- amorphous SiO2 with 4.1 OH per nm², band of the rock of CH3 bonded to N (mixed with the rock of CH3 bonded to C; the lower in wavenumber of 2 such; 4 modes per cell) at the reacting site before the step O-H* + O-Hf(NEtMe)3* → (O)2Hf(NEtMe)2* + HNEtMe (earlier: Hf(NEtMe)4 binds at O-H and loses NEtMe as HNEtMe), 1.5 nm² cell: r2SCAN+rVV10 (remark: one small patch, and a learned potential made the glass) contribution of the assigned motion to the band 53 %